| Crystal | System | Functional | Remark | Result |
|---|---|---|---|---|
| c-Si | interstitial C atom adjacent to an interstitial C atom, charge -1, C2h symmetry, local vibrational mode: the highest of 5, shared by the defect's C and C | RPBE at r²SCAN's lattice | - | ω_harm (64-site cell, 1 k-point) 1138 cm⁻¹ |
| α-cristobalite SiO2(101) with 4.9 NH2 per nm² | loss peak (mostly the symmetric N-H stretch of weakly hydrogen-bonded NH2 bonded to Si) in the infrared difference spectrum (after less before, reacting groups only, field normal to the surface, 20 cm-1 line width) of the step N-H* + SiMe3(NMe2) → N-SiMe3* + HNMe2, 1.6 nm² cell | r²SCAN+rVV10 | such values missed their lab check in r2SCAN+rVV10; one of several forms of this termination; the product may have lower forms | harmonic frequency 3460 cm⁻¹ |